Simulation summary

HSE06 run on stannite Cu2ZnGeSe4 (I-42m), As substituting for Se, 1 in 16 (remark: doubtful: the k-mesh, or the interpolation on it, may be too coarse) finished: substitutional energy = 1.35 eV
SevenNet-l3i5 (machine-learned potential) run on Rh-Cu-Al compound Rh2CuAl8 (C2/m), Ge_Al (13-fold site), sublattice concentration 1/24 finished: substitutional energy = 0.60 eV